Task: estimate the PBE0 result for a tellurium-for-selenium substitution (site 1 of 2) in Cd$_{5}$S$_{3}$Se$_{2}$ (Cm) (1 in 6).
Answer: calculated widest gap near the Fermi level 2.127 eV and calculated gap between filled and empty levels 2.127 eV

Q: What does PBE give for a neutral vanadium monovacancy in TiVC$_{2}$ (R-3m) (28-atom cell, from the pure elements)?
A: The formation energy is 6.3 eV.

Q: What does LDA give for a nitrogen-for-oxygen substitution (4-fold site) in InAl$_{3}$O$_{6}$ (R3) (16.7% N)?
A: The net spin moment of the cell is 1 μB and the largest spin moment on one atom is 0.611 μB.

Q: What does PBEsol give for the (001) surface of SrHfO3 (Pnma) (8.6 Å film)?
A: The surface energy is 1.4 J/m².

Task: estimate the HSE06@PBE result for the (100) facet of Te$_{8}$S (C2) (14.7 Å film).
Answer: calculated smallest direct gap 0.925 eV

Task: estimate the MACE-MPA-0 (machine-learned potential) result for a neutral boron monovacancy (site 1 of 2) in BN (boron nitride) (P-6m2) (36-atom cell, B-rich) (remark: doubtful: it includes the strain energy of another functional's geometry).
Answer: formation energy 7.0 eV

Task: estimate the SevenNet-0+D3(BJ) (machine-learned potential) result for Cl substituting for S in 1T-HfS2 (P-3m1) (1 in 18).
Answer: substitution energy -0.7 eV

Task: estimate the PBEsol result for CoNiSi$_{4}$ (P4/mmm).
Answer: lattice constant a 3.775 Å, lattice constant c 5.324 Å, density 5.033 g/cm³, mean distance to the nearest neighbour 2.301 Å and shortest distance between two atoms 2.297 Å

Experiment gives ZnO (wurtzite, P63mc) a band gap of 3.37 eV (bulk).
Task: estimate the GW (G₀W₀@PBEsol) result for rock-salt ZnO (Fm-3m).
Answer: calculated band gap 2.1 eV

Experiment gives Pt (Fm-3m) a work function of 5.3 eV (electrode metal).
Q: What does PBE give for the (11-20) facet of hcp platinum (P6$_{3}$/mmc) (4.1 Å film)?
A: The work function is 5.3 eV.

In the lab, bulk GaAs (F-43m) shows a band gap of 1.42 eV (300 K, bulk).
Task: estimate the HSE06@PBE result for the (110) facet of GaAs (gallium monoarsenide) (8.2 Å film).
Answer: calculated smallest direct gap 1.780 eV

Q: What does PBE give for a two-dimensional crystal of Sn$_{2}$H?
A: The lattice constant a is 4.700 Å, the lattice constant b is 6.647 Å and the height between the outermost atoms is 9.774 Å.

Task: estimate the PBEsol result for SrCa$_{5}$Nb$_{2}$O$_{8}$ (I4/mmm).
Answer: density 4.894 g/cm³, mean distance to the nearest neighbour 2.313 Å, lattice constant a 6.607 Å, lattice constant c 9.355 Å, mean distance from Ca to its 6 nearest neighbours 2.325 Å and mean distance from Sr to its 6 nearest neighbours 2.400 Å

Task: estimate the LDA (VWN) result for the (001) facet of rock salt indium mononitride (Fm-3m) (11.8 Å film) (remark: doubtful: it includes the strain energy of another functional's geometry).
Answer: surface energy 1.1 J/m²

Q: What does LDA (VWN) give for a two-dimensional crystal of NdOI (P4/nmm) (1 layer)?
A: The largest spin moment on one atom is 3.015 μB.

Task: estimate the PBE result for ZrTi$_{7}$N$_{4}$ (Amm2).
Answer: lattice constant a 6.144 Å, lattice constant b 7.013 Å and lattice constant c 7.181 Å